First-principles data

Compound	Space group	System	Theory	Remark	Result
AgPd4Re	Pmmm, no. 47	-	MACE-MPA-0 (machine-learned potential)	-	modulus of rigidity (Hill average) 69.19 GPa; Young's modulus E in the Hill approximation 182.7 GPa; VRH Poisson's ratio 0.320; v_L (polycrystal) 4.513 km s⁻¹; S-wave velocity of the polycrystalline material 2.322 km s⁻¹; Debye temperature from elastic constants 310.3 K
Al2In3P2Sb3	R3m, no. 160	-	rMS-RPBEl	-	E_f -0.17 eV per atom
CaBa3Te2Se2	Imm2, no. 44	-	HSE06	-	E_f -2.07 eV per atom
Cu7Si2	P-3m1, no. 164	-	PBEsol	-	DOS within ~0.2 eV of E_F 0.240 states/eV per atom
GaAlSSe2	P43, no. 78	-	PBEsol0	-	theoretical energy band gap 3.79 eV
B2 VRu	Pm-3m	at 16 GPa	LDA	-	DOS within ~0.2 eV of E_F 1.514 states/eV per atom; average band velocity magnitude at E_F 3.305 10⁵ m/s
BeCa3N2O	P4/mmm, no. 123	-	HSE06	without LO-TO splitting	highest optical phonon frequency at Γ 1262 1/cm
AuAgK2Te2	C2/m, no. 12	-	EV93	-	theoretical energy band gap 2.23 eV
PbSnHgSe3	Imm2	-	r²SCAN-L	-	theoretical energy band gap 0.00 eV
cubic perovskite CuLaO3	-	at 16 GPa	vdW-DF3-opt2	-	DOS within ~0.2 eV of E_F 0.209 states/eV per atom
C15 ZrCo2	Fd-3m	+1.5% biaxial strain in the (001) plane	EAM (force field)	-	softest optical mode frequency at q = 0 (negative if unstable) 94.17 1/cm
C6H3Cl3	C2/c, no. 15	-0.8% biaxial strain in the (001) plane	r²SCAN+D3(BJ)	-	directional harmonic mean hole mass ⟨1/m_h*⟩⁻¹ 1.876 m₀; E_strain 0.184 meV atom⁻¹; half-trace of the in-plane stress tensor (compression negative) -0.195 GPa